{"formula": "polar orthorhombic (Pca21) ZrO2 with La on 6.25% of the cation sites and W on 3.12% of the cation sites", "case": "stress-free, one quasi-random Zr29La2WO64 cell, uniform polarization reversal with oxygen crossing the cation planes, through Pbcm", "xc": "r2SCAN+rVV10", "remark": "this method missed its lab check; real films switch at far lower fields", "intrinsic coercive field from the maximum slope of the switching path, forward [MV/cm]": 13.6, "intrinsic coercive field from the maximum slope of the switching path, backward [MV/cm]": 13.4}
{"formula": "oxygen vacancy in amorphous mixed Ga–Zn oxide, metal ratio Ga:Zn = 5:1", "case": "174-atom sample no. 5", "xc": "HSE06 (relaxed in HSE06) + transition-state theory with r2SCAN prefactors", "remark": "a learned potential made the glass; not checked against measurements; the highest saddle's energy is only estimated; corrected for the glass's own relaxation", "defect diffusivity at 100 °C in charge state +2, as log10(D in cm²/s)": -20.2, "defect diffusivity at 200 °C in charge state +2, as log10(D in cm²/s)": -16.4, "defect diffusivity at 300 °C in charge state +2, as log10(D in cm²/s)": -13.9, "defect diffusivity at 400 °C in charge state +2, as log10(D in cm²/s)": -12.1}
{"formula": "amorphous SiO2 with 2.1 OSiMe3 and 2.1 OH per nm²", "case": "recoil ejection of Si(OH)2 from the surface, kick along the outward normal to the group Si(OH)2 as a whole, which has 2 Si-O bonds to the surface and whose Si lies 4.83 Å below the highest atom, 1.45 nm² cell at 0 K, one trajectory after a recoil of 17.43 eV, the departing fragment being the kicked atoms with any ligands that hung on them, less any that have broken away", "xc": "r2SCAN molecular dynamics", "remark": "may be off, as the trajectory didn't conserve energy well; a learned potential made the glass", "local magnetic moment of the ejected fragment (atomic spheres) at 340.7 fs [Bohr magnetons]": 0.00, "local magnetic moment of the ejected fragment (atomic spheres) at 395.72 fs [Bohr magnetons]": 0.00, "local magnetic moment of the ejected fragment (atomic spheres) at 454.26 fs [Bohr magnetons]": 0.00, "local magnetic moment of the ejected fragment (atomic spheres) at 501.87 fs [Bohr magnetons]": 0.00}
{"formula": "In-Ga-Zn oxide (amorphous, 4:1:1 metal atomic ratio)", "case": "In atom (bonded to 5 O; to 6 O without the defect; 2.57 Å from the defect) at interstitial H (charge -1; as a hydroxyl; nearest metals In at 2.6 Å, In at 2.7 Å, In at 2.7 Å, In at 3.0 Å and In at 3.1 Å)", "xc": "HSE06 on r2SCAN geometries", "remark": "such values missed their lab check, which had only other elements; a learned potential made the glass; it may ionize in a larger cell; metals trap two of the electrons, and in HSE06 such forms are almost never as stable as charge +1", "¹¹⁵In quadrupolar coupling constant C_Q [MHz]": 248}
{"formula": "non-crystalline In-Zn oxide of metal composition In:Zn = 1:2", "case": "Zn atom (bonded to 4 O; to 5 O without the defect; 3.70 Å from the defect) at an O vacancy holding one H (charge -1; as H on metal; the missing O was bonded to 3 In and 2 Zn; nearest metals In at 1.8 Å, Zn at 2.1 Å, In at 2.3 Å, In at 2.8 Å and Zn at 2.9 Å)", "xc": "r2SCAN", "remark": "such values missed their lab check; a learned potential made the glass; it may ionize in a larger cell; metals trap two of the electrons, and in HSE06 such forms are almost never as stable as charge +1", "zinc-67 quadrupolar coupling C_Q [MHz]": -19.6, "electric field gradient asymmetry parameter": 0.71}
{"formula": "a shorted capacitor of wurtzite Al0.67Sc0.33N (0001) between Pd(110) electrodes", "case": "8 cation planes thick, ordered alloy with zigzag chains of the rarer cation, fcc Pd strained to fit the film, abrupt single-domain model", "xc": "r2SCAN+rVV10", "remark": "this method missed its lab check; the electrode is strained by up to 5.6%; an electrode reconstructed; includes any change in the interface's bonding", "change in electron Schottky barrier height on polarization reversal (P away from minus toward the electrode) [eV]": 0.78, "effective interfacial screening length [Å]": 0.035}
{"formula": "the aqueous cleavage of the Si-Si bond of SiF3-SiH3 (a cluster model of silicon) by NH2O⁻", "case": "3 further explicit waters, etchant at 1 mol/L, associative path", "xc": "ωB97M-V/SMD//B3LYP-D4", "remark": "this method missed its lab check; no saddle was found, so a constrained structure stands in for it", "relative Gibbs energy of TS1 (Si-N formation, 25 °C, separated reactants taken as zero) [kJ/mol]": 38.3}
{"formula": "zinc blende AlN with Ga on 12.5% of the cation sites and Y on 12.5% of the cation sites", "case": "stress-free, one quasi-random Al36Ga6Y6N48 cell", "xc": "HSE06 on r2SCAN+rVV10 geometries", "remark": "this method missed its lab check", "computed electronic band gap (counting any defect levels) [eV]": 4.2}
{"formula": "non-crystalline ZrO2 layer over a non-crystalline Al2O3 underlayer", "case": "O atom (bonded to 4 Zr at 2.04 to 2.30 Å; 2.4 Å from the defect's centre; 6.0 Å into the amorphous ZrO2 from the other interface) at an O vacancy (charge +1; spin moment 1 μB; 5.7 Å into the amorphous ZrO2 from the interface) in a stack", "xc": "HSE06", "remark": "one small model of the interface", "ground-state intrinsic atomic orbital (IAO) charge on the oxygen atom [e]": -0.76}
{"formula": "zinc blende AlAs", "case": "Mg_i center, charge +2", "xc": "PBEsol (partly with r2SCAN force constants) + T-matrix", "remark": "not checked against measurements; the defect's scattering is probably a little low; a charged defect's resonance can depend on the cell's size", "lowest resonant phonon-scattering frequency, sharp or broad, from the scattering phase shifts [THz]": 4.0}
{"formula": "In-Ga-Zn oxide (amorphous, 3:2:1 metal atomic ratio)", "case": "In atom (with a share of the trapped electrons; neighbours O at 2.17, 2.18, 2.18 and 2.33 Å; nearest metal Ga at 2.68 Å; 1.81 Å from the defect) at an O vacancy (charge 0; the missing O was bonded to 1 In, 2 Ga and 1 Zn; nearest metals Ga at 1.8 Å, In at 1.8 Å, Zn at 2.5 Å, Ga at 2.5 Å and Ga at 3.5 Å)", "xc": "HSE06 on r2SCAN geometries", "remark": "such values missed their lab check, which had only other elements; a learned potential made the glass", "¹¹⁵In quadrupolar coupling constant C_Q [MHz]": -235, "electric field gradient asymmetry parameter": 0.31}
{"formula": "β-Si3N4(10-10) with 4.5 NH2 and 4.5 NH per nm², after adsorbing 6.0 HCl per nm²", "case": "1.32 nm² cell", "xc": "rev-vdW-DF2//r2SCAN+rVV10", "vacuum level offset between the modified and unmodified surfaces (modified minus unmodified), referenced to the bulk-like region of the slab [eV]": 1.10}
{"formula": "PH3 on an initially clean (100) surface of ZrN", "case": "coverage 0.73 per nm², intact", "xc": "vdW-DF2", "remark": "the same calculation in r2SCAN+rVV10 missed its lab check; the program warned about an electronic state", "E_ads (negative for stable adsorption) [eV]": -0.60}
{"formula": "SiC", "sg": "P63mc, No. 186", "case": "As_Si at the C core of the vacancy-type Frank partial, 4H polytype, Burgers vector 1/4[0001], line along ⟨11-20⟩, fault plane (0001), lowest core structure found, one defect per 12.3 Å of line", "xc": "r2SCAN", "d_NN(As) at the dislocation core, q = +1 [Å]": 1.91, "Löwdin Q(As), core site, charge state +1 [e]": 0.90, "core-centre distance of the minimum-energy site, charge +1 [Å]": 2.6, "excess Voronoi volume of its most stable site in the clean dislocation core, for charge state +1 [%]": 10.4}
{"formula": "the gas-phase protolysis HfH(CH3O)3 + H2 → HfH2(CH3O)2 + CH3OH", "xc": "ωB97M-V//ωB97X-D3(BJ)", "remark": "this method missed its lab check on transition metals' reaction enthalpies", "reaction enthalpy ΔH_r (298 K) [kJ/mol]": 173.5, "reaction free energy ΔG at 100 °C and 1 bar [kJ/mol]": 152.9, "reaction free energy ΔG at 200 °C and 1 bar [kJ/mol]": 146.4, "reaction free energy ΔG at 300 °C and 1 bar [kJ/mol]": 140.1, "reaction free energy ΔG at 400 °C and 1 bar [kJ/mol]": 133.8}
{"formula": "a shorted capacitor of polar (Pca21) ZrO2 (001) between W(110) electrodes", "case": "8 cation planes thick, bcc W strained to fit the film, abrupt single-domain model, polarization counted from cubic fluorite, with 1/2 O added for each outermost cation at its top interface, polarized toward the top interface", "xc": "PBEsol on r2SCAN+rVV10 geometries", "remark": "not checked against measurements", "through-thickness electric field in the film (positive along P, negative against it) [MV/cm]": -1.4}
{"formula": "Al3Sc", "sg": "Pm-3m, No. 221", "case": "L12 structure, under a constant hydrostatic pressure of 8 GPa, in tension along [111], other stresses relaxed, stress and strain counted from the hydrostatic state", "xc": "r2SCAN", "transverse strain ε_⊥ orthogonal to [1-10] and the load under an applied tensile strain of 1% [%]": -0.2, "transverse strain ε_⊥ orthogonal to [1-10] and the load under an applied tensile strain of 2.5% [%]": -0.4, "transverse strain ε_⊥ orthogonal to [1-10] and the load under an applied tensile strain of 5% [%]": -0.7, "transverse strain ε_⊥ orthogonal to [1-10] and the load under an applied tensile strain of 7.5% [%]": -1.0, "transverse strain ε_⊥ orthogonal to [1-10] and the load under an applied tensile strain of 10% [%]": -1.2, "transverse strain ε_⊥ orthogonal to [1-10] and the load under an applied tensile strain of 12.5% [%]": -1.4}
{"formula": "Si-site C near the boundary between SiO2 and polar-face 4H-SiC", "case": "1.4 Å into the 4H-SiC from interface 2, the C face, (000-1), of 4H-SiC against SiO2", "xc": "TASK", "remark": "one site in one model; includes a wider rearrangement of the stack; the same calculation in HSE06 missed its lab check", "Fermi level above the 4H-SiC VBM at which charge states +2 and 0 have equal formation energy [eV]": 0.27}
{"formula": "hydroxylated m-HfO2(-111) with terminal and bridging OH coverages of 2.3 and 2.3 nm⁻²", "case": "Hf atom (in C9H23HfN3; bonded to 3 N, and to 2 O of the surface) of the adsorbed product of the step O-Hf(NEtMe)3* + O → O-Hf(NEtMe)2(NMeCHMe)* + OH (earlier: Hf(NEtMe)4 binds at O-H and loses NEtMe as HNEtMe), coverage 0.76 per nm²", "xc": "PBEsol ΔSCF on r2SCAN+rVV10 geometries", "remark": "its lab check passed, but had no case like this; the product may have lower forms; less sure for a transition metal in a compound", "Hf 4f7/2 binding energy shift relative to the substrate peak [eV]": -0.93}
{"formula": "Ti2AlN", "sg": "P63/mmc, No. 194", "case": "F_i center, under 1 bar each of HF and H2, if no compound forms", "xc": "r2SCAN+rVV10 on rescaled r2SCAN geometries", "remark": "not checked against measurements", "log₁₀ c_eq (dissolved F atoms per host atom, T = 100 °C)": -4.8, "log₁₀ c_eq (dissolved F atoms per host atom, T = 400 °C)": -4.9, "log₁₀ c_eq (dissolved F atoms per host atom, T = 800 °C)": -4.8}
{"formula": "amorphous In-Zn oxide (In:Zn = 1:5)", "case": "O atom (bonded to 2 In and 2 Zn; 3.30 Å from the defect) at an O vacancy holding two H (charge +2; as one H on metal and a hydroxyl; the missing O was bonded to 2 In and 2 Zn; nearest metals Zn at 1.8 Å, In at 2.4 Å, In at 2.4 Å, Zn at 2.8 Å and Zn at 3.6 Å)", "xc": "r2SCAN", "remark": "such values missed their lab check; a learned potential made the glass", "C_Q(¹⁷O) [MHz]": 4.21, "electric field gradient asymmetry parameter": 0.61}
{"formula": "pristine Mo(110) slab", "case": "gain peak (mostly the umbrella of CH3 bonded to Mo and Si) in the infrared difference spectrum (after less before, reacting groups only, field normal to the surface, 20 cm-1 line width) of the step SiMe3(NMe2) → SiMe3* + NMe2*, 1.1 nm² cell", "xc": "r2SCAN+rVV10", "remark": "not checked against measurements; the product may have lower forms", "height-matched single-line IR intensity gained per simulation cell [km/mol]": 1.7}
{"formula": "reaction Ir(CH2CHCH2)(CO)3* + O* → Ir(CH2CHCH)(CO)3* + OH* on Ir(111) precovered with 7.4 O per nm²", "case": "1.61 nm² cell", "xc": "rev-vdW-DF2", "remark": "this method missed its lab check on clean surfaces' barriers; a ligand is bound by another atom than usual; an adsorbed state may be short-lived; the barrier may be far too high, as the path may not begin at the reactant's lowest pose", "transition-state energy relative to the separately adsorbed reactants [eV]": 1.70}
{"formula": "[Pd(C3H4N2)2(H2O)2]²⁺(aq)", "case": "square planar, singlet, ligand bound by 2 ring N, protonated at ring N ×2; ligand, in any protonation state: imidazole", "xc": "B3LYP-D4/C-PCM with no outer waters", "r(O–H) for the most positive H [Å]": 0.974, "zero-point energy [kJ/mol]": 520.9, "co-ordination number of the palladium centre": 4}